formula & symmetry & system & functional & remark & result & measured \\
\hline
ordered HgS0.2Te0.8 & I4/mmm & - & AM05 & - & density of states N(E) averaged over approximately EF ± 0.2 eV 0.485 states/eV per atom; G_Hill 25.98 GPa; VRH Young's modulus 69.63 GPa; elastic stiffness constant C33 124.3 GPa; elastic stiffness constant C44 16.81 GPa; S-wave velocity of the polycrystalline material 1.601 km/s & - \\
ZnTlMg2 & F-43m & - & GGA-PBE & - & density of states N(E) averaged over approximately EF ± 0.2 eV 0.467 states/eV per atom; mean carrier speed at the Fermi energy 11.98 10⁵ m/s & - \\
InAlNSb & P3m1 & +3% shear strain between [11-20] and [1-100] & r²SCAN & - & density of states N(E) averaged over approximately EF ± 0.2 eV 0.201 states/eV per atom & - \\
Co2OS & P3m1 & - & GGA-PBEsol & - & density of states N(E) averaged over approximately EF ± 0.2 eV 0.875 states/eV per atom; mean carrier speed at the Fermi energy 2.457 10⁵ m/s; DOS spin polarization near EF 3.95 %; maximum atom-resolved spin moment 1.650 μ_B & - \\
molybdenum monophosphide & P-6m2 & - & revPBE+SOC & - & density of states N(E) averaged over approximately EF ± 0.2 eV 0.402 states/eV per atom; mean carrier speed at the Fermi energy 6.012 10⁵ m/s & - \\
rock-salt hafnium mononitride & Fm-3m & biaxially strained by -2.4% in the (001) plane & WC & - & density of states N(E) averaged over approximately EF ± 0.2 eV 0.287 states/eV per atom; mean carrier speed at the Fermi energy 11.24 10⁵ m/s & - \\
Fe & Fm-3m & - & GGA-PBE & doubtful & density of states N(E) averaged over approximately EF ± 0.2 eV 1.643 states/eV per atom; mean carrier speed at the Fermi energy 3.702 10⁵ m/s; G_Hill 173.3 GPa; VRH Young's modulus 432.0 GPa; elastic stiffness constant C11 424.9 GPa; elastic stiffness constant C12 213.8 GPa & Fe (ferrite (bcc), Im-3m): Young's modulus = 211 GPa (293 K, dynamic technique); Fe (α, Im-3m): shear modulus = 80 GPa (298 K) \\
CrMnBa2O6 & P4/mmm & - & r²SCAN & not the ground state & density of states N(E) averaged over approximately EF ± 0.2 eV 0.369 states/eV per atom; DOS spin polarization near EF 100 %; maximum atom-resolved spin moment 2.670 μ_B & - \\
Co2Ni2SiGe & P3m1 & - & TPSS & - & density of states N(E) averaged over approximately EF ± 0.2 eV 0.697 states/eV per atom; DOS spin polarization near EF -19.96 %; maximum atom-resolved spin moment 0.361 μ_B & - \\
anti-NiAs-type niobium mononitride & - & under biaxial strain of +3% in the (0001) plane, other dimensions fixed & r²SCAN & - & density of states N(E) averaged over approximately EF ± 0.2 eV 0.208 states/eV per atom; mean carrier speed at the Fermi energy 4.477 10⁵ m/s; E_strain 45.78 meV/atom; mean in-plane stress (negative in compression) 21.76 GPa & - \\
Ir3RuGeSi3 & R3 & lattice fixed to that of RuCo3GeSi3 & GGA-PBEsol & - & density of states N(E) averaged over approximately EF ± 0.2 eV 0.471 states/eV per atom & - \\
Nb4VC2N3 & P-6m2 & - & DFT-LDA & - & density of states N(E) averaged over approximately EF ± 0.2 eV 0.491 states/eV per atom & - \\